Formula & Symmetry & System & Theory & Remark & Result \\
\hline
magnesium cadmium oxide Mg$_{5}$CdO$_{6}$ & C2/m & conduction-band electrons & HSE06 with spin–orbit coupling & - & Seebeck coefficient at 300 K (doping 1e+18 per cm³) -353 μV/K; Seebeck coefficient at 300 K (doping 1e+19 per cm³) -168 μV/K; Seebeck coefficient at 300 K (doping 1e+20 per cm³) -47 μV/K \\
chalcopyrite CdGeP$_{2}$ & I-42d & holes & HSE06 with spin–orbit coupling & - & Seebeck coefficient at 300 K (doping 1e+18 per cm³) 380 μV/K; Seebeck coefficient at 300 K (doping 1e+19 per cm³) 212 μV/K; Seebeck coefficient at 300 K (doping 1e+20 per cm³) 114 μV/K; Seebeck coefficient at 300 K (doping 1e+21 per cm³) 48 μV/K \\
magnesium tin silicide Mg$_{6}$Sn$_{2}$Si & Immm & conduction-band electrons & HSE06 with spin–orbit coupling & - & Seebeck coefficient at 300 K (doping 1e+18 per cm³) -475 μV/K; Seebeck coefficient at 300 K (doping 1e+19 per cm³) -291 μV/K; Seebeck coefficient at 300 K (doping 1e+20 per cm³) -146 μV/K; Seebeck coefficient at 300 K (doping 1e+21 per cm³) -39 μV/K \\
Ca$_{4}$Mg[B$_{4}$O$_{6}$(OH)$_{6}$](CO$_{3}$)$_{2}$ & C2/m & conduction-band electrons & r2SCAN with spin–orbit coupling & - & Seebeck coefficient at 300 K (doping 1e+18 per cm³) -574 μV/K; Seebeck coefficient at 300 K (doping 1e+19 per cm³) -377 μV/K; Seebeck coefficient at 300 K (doping 1e+20 per cm³) -190 μV/K; Seebeck coefficient at 300 K (doping 1e+21 per cm³) -35 μV/K \\
barium calcium silicide BaCaSi & P4/nmm & holes & HSE06 with spin–orbit coupling & - & Seebeck coefficient at 300 K (doping 1e+18 per cm³) 560 μV/K; Seebeck coefficient at 300 K (doping 1e+19 per cm³) 367 μV/K; Seebeck coefficient at 300 K (doping 1e+20 per cm³) 199 μV/K; Seebeck coefficient at 300 K (doping 1e+21 per cm³) 59 μV/K \\
HfTiO4 & P2/c & holes & r2SCAN with spin–orbit coupling & - & Seebeck coefficient at 300 K (doping 1e+18 per cm³) 665 μV/K; Seebeck coefficient at 300 K (doping 1e+19 per cm³) 468 μV/K; Seebeck coefficient at 300 K (doping 1e+20 per cm³) 276 μV/K; Seebeck coefficient at 300 K (doping 1e+21 per cm³) 118 μV/K \\
potassium aluminum telluride KAlTe$_{2}$ & I4/mcm & holes & HSE06 with spin–orbit coupling & - & Seebeck coefficient at 300 K (doping 1e+18 per cm³) 574 μV/K; Seebeck coefficient at 300 K (doping 1e+19 per cm³) 378 μV/K; Seebeck coefficient at 300 K (doping 1e+20 per cm³) 194 μV/K; Seebeck coefficient at 300 K (doping 1e+21 per cm³) 52 μV/K \\
intermetallic TbAgPb & P6$_{3}$mc & conduction-band electrons & r2SCAN with spin–orbit coupling & The undoped crystal's own electrons and holes change the coefficient by 10 μV/K or more up to 10²¹ per cm³ at 300 K, up to 10²¹ at 600 K and up to 10²¹ at 900 K, and the second set's often at heavier doping and lower temperature too. Those values hang on the overlap, and on giving electrons and holes the same relaxation time. r2SCAN can close a real gap. In the DFT code and without spin-orbit coupling, HSE06 gives these bands no gap & Seebeck coefficient at 300 K (doping 1e+18 per cm³) -16 μV/K; Seebeck coefficient at 300 K (doping 1e+19 per cm³) -16 μV/K; Seebeck coefficient at 300 K (doping 1e+20 per cm³) -16 μV/K; Seebeck coefficient at 300 K (doping 1e+21 per cm³) -16 μV/K \\
AlGaMgTe$_{3}$Se & P1 & holes & HSE06 with spin–orbit coupling & - & Seebeck coefficient at 300 K (doping 1e+18 per cm³) 479 μV/K; Seebeck coefficient at 300 K (doping 1e+19 per cm³) 289 μV/K; Seebeck coefficient at 300 K (doping 1e+20 per cm³) 144 μV/K; Seebeck coefficient at 300 K (doping 1e+21 per cm³) 65 μV/K \\
Mg$_{2}$AsN$_{3}$ & Cmc2$_{1}$ & conduction-band electrons & r2SCAN with spin–orbit coupling & - & Seebeck coefficient at 300 K (doping 1e+18 per cm³) -336 μV/K; Seebeck coefficient at 300 K (doping 1e+19 per cm³) -154 μV/K; Seebeck coefficient at 300 K (doping 1e+20 per cm³) -43 μV/K \\
4H-SiC & - & holes & HSE06 with spin–orbit coupling & - & Seebeck coefficient at 300 K (doping 1e+18 per cm³) 603 μV/K; Seebeck coefficient at 300 K (doping 1e+19 per cm³) 405 μV/K; Seebeck coefficient at 300 K (doping 1e+20 per cm³) 214 μV/K; Seebeck coefficient at 300 K (doping 1e+21 per cm³) 67 μV/K \\
AlBiTeO$_{6}$ & P312 & conduction-band electrons & HSE06 with spin–orbit coupling & - & Seebeck coefficient at 300 K (doping 1e+18 per cm³) -449 μV/K; Seebeck coefficient at 300 K (doping 1e+19 per cm³) -257 μV/K; Seebeck coefficient at 300 K (doping 1e+20 per cm³) -108 μV/K; Seebeck coefficient at 300 K (doping 1e+21 per cm³) -38 μV/K \\
Na2SrMg(PO4)2 & C2/c & holes & HSE06 with spin–orbit coupling & The holes are so heavy that they may hop rather than move in bands, which the calculation assumes & Seebeck coefficient at 300 K (doping 1e+18 per cm³) 751 μV/K; Seebeck coefficient at 300 K (doping 1e+19 per cm³) 553 μV/K; Seebeck coefficient at 300 K (doping 1e+20 per cm³) 356 μV/K; Seebeck coefficient at 300 K (doping 1e+21 per cm³) 166 μV/K \\
HgAg$_{2}$SI$_{2}$ & Cmc2$_{1}$ & holes & r2SCAN with spin–orbit coupling & - & Seebeck coefficient at 300 K (doping 1e+18 per cm³) 570 μV/K; Seebeck coefficient at 300 K (doping 1e+19 per cm³) 373 μV/K; Seebeck coefficient at 300 K (doping 1e+20 per cm³) 188 μV/K; Seebeck coefficient at 300 K (doping 1e+21 per cm³) 67 μV/K \\
1T-ZrTe$_{2}$ & - & conduction-band electrons & r2SCAN with spin–orbit coupling & The undoped crystal's own electrons and holes change the coefficient by 10 μV/K or more up to 10²¹ per cm³ at 300 K, up to 10²¹ at 600 K and up to 10²¹ at 900 K, and the second set's often at heavier doping and lower temperature too. Those values hang on the overlap, and on giving electrons and holes the same relaxation time. r2SCAN can close a real gap. HSE06 gives these bands no gap & Seebeck coefficient at 300 K (doping 1e+18 per cm³) -16 μV/K; Seebeck coefficient at 300 K (doping 1e+19 per cm³) -16 μV/K; Seebeck coefficient at 300 K (doping 1e+20 per cm³) -18 μV/K; Seebeck coefficient at 300 K (doping 1e+21 per cm³) -25 μV/K \\
gold aluminum telluride AuAlTe$_{2}$ & Ibam & holes & r2SCAN with spin–orbit coupling & - & Seebeck coefficient at 300 K (doping 1e+18 per cm³) 403 μV/K; Seebeck coefficient at 300 K (doping 1e+19 per cm³) 213 μV/K; Seebeck coefficient at 300 K (doping 1e+20 per cm³) 68 μV/K; Seebeck coefficient at 300 K (doping 1e+21 per cm³) 27 μV/K \\
indium aluminum antimonide InAl$_{3}$Sb$_{4}$ & P-43m & holes & r2SCAN with spin–orbit coupling & The undoped crystal's own electrons and holes change the coefficient by 10 μV/K or more up to 10¹⁸ per cm³ at 900 K, and the second set's often at heavier doping and lower temperature too. Those values hang on the gap, and on giving electrons and holes the same relaxation time. r2SCAN usually makes a gap too narrow. HSE06 gives these bands a gap of 1.27 eV & Seebeck coefficient at 300 K (doping 1e+18 per cm³) 439 μV/K; Seebeck coefficient at 300 K (doping 1e+19 per cm³) 246 μV/K; Seebeck coefficient at 300 K (doping 1e+20 per cm³) 91 μV/K; Seebeck coefficient at 300 K (doping 1e+21 per cm³) 29 μV/K \\
barium magnesium silicide BaMgSi & Pnma & holes & r2SCAN with spin–orbit coupling & The undoped crystal's own electrons and holes change the coefficient by 10 μV/K or more up to 10¹⁸ per cm³ at 300 K, up to 10¹⁹ at 600 K and up to 10²⁰ at 900 K, and the second set's often at heavier doping and lower temperature too. Those values hang on the gap, and on giving electrons and holes the same relaxation time. r2SCAN usually makes a gap too narrow. HSE06 gives these bands a gap of 0.37 eV & Seebeck coefficient at 300 K (doping 1e+18 per cm³) 528 μV/K; Seebeck coefficient at 300 K (doping 1e+19 per cm³) 359 μV/K; Seebeck coefficient at 300 K (doping 1e+20 per cm³) 167 μV/K; Seebeck coefficient at 300 K (doping 1e+21 per cm³) 38 μV/K \\
WMoTe4 & Cmm2 & electrons & r2SCAN with spin–orbit coupling & The undoped crystal's own electrons and holes change the coefficient by 10 μV/K or more up to 10¹⁹ per cm³ at 900 K, and the second set's often at heavier doping and lower temperature too. Those values hang on the gap, and on giving electrons and holes the same relaxation time. r2SCAN usually makes a gap too narrow. HSE06 gives these bands a gap of 1.07 eV & Seebeck coefficient at 300 K (doping 1e+18 per cm³) -573 μV/K; Seebeck coefficient at 300 K (doping 1e+19 per cm³) -379 μV/K; Seebeck coefficient at 300 K (doping 1e+20 per cm³) -207 μV/K; Seebeck coefficient at 300 K (doping 1e+21 per cm³) -74 μV/K \\
Sc3TlC & Pm-3m & electrons & HSE06 with spin–orbit coupling & - & Seebeck coefficient at 300 K (doping 1e+18 per cm³) -43 μV/K; Seebeck coefficient at 300 K (doping 1e+19 per cm³) -49 μV/K; Seebeck coefficient at 300 K (doping 1e+20 per cm³) -64 μV/K; Seebeck coefficient at 300 K (doping 1e+21 per cm³) -43 μV/K \\
wurtzite-stannite ZnAg$_{2}$SiS$_{4}$ & - & holes & HSE06 with spin–orbit coupling & - & Seebeck coefficient at 300 K (doping 1e+18 per cm³) 555 μV/K; Seebeck coefficient at 300 K (doping 1e+19 per cm³) 358 μV/K; Seebeck coefficient at 300 K (doping 1e+20 per cm³) 179 μV/K; Seebeck coefficient at 300 K (doping 1e+21 per cm³) 62 μV/K \\
intermetallic PrPt$_{2}$ & Fd-3m & conduction-band electrons & r2SCAN with spin–orbit coupling & The undoped crystal's own electrons and holes change the coefficient by 10 μV/K or more up to 10²¹ per cm³ at 300 K, up to 10²¹ at 600 K and up to 10²¹ at 900 K, and the second set's often at heavier doping and lower temperature too. Those values, of which some even have their sign reversed, hang on the overlap, and on giving electrons and holes the same relaxation time & Seebeck coefficient at 300 K (doping 1e+18 per cm³) 20 μV/K; Seebeck coefficient at 300 K (doping 1e+19 per cm³) 20 μV/K; Seebeck coefficient at 300 K (doping 1e+20 per cm³) 21 μV/K; Seebeck coefficient at 300 K (doping 1e+21 per cm³) 18 μV/K \\
barium osmium hydride Ba$_{2}$OsH$_{6}$ & Fm-3m & holes & HSE06 with spin–orbit coupling & - & Seebeck coefficient at 300 K (doping 1e+18 per cm³) 661 μV/K; Seebeck coefficient at 300 K (doping 1e+19 per cm³) 463 μV/K; Seebeck coefficient at 300 K (doping 1e+20 per cm³) 268 μV/K; Seebeck coefficient at 300 K (doping 1e+21 per cm³) 99 μV/K \\
Rh2(SO4)3 & R-3 & electrons & r2SCAN with spin–orbit coupling & The electrons are so heavy that they may hop rather than move in bands, which the calculation assumes & Seebeck coefficient at 300 K (doping 1e+18 per cm³) -748 μV/K; Seebeck coefficient at 300 K (doping 1e+19 per cm³) -549 μV/K; Seebeck coefficient at 300 K (doping 1e+20 per cm³) -350 μV/K; Seebeck coefficient at 300 K (doping 1e+21 per cm³) -148 μV/K \\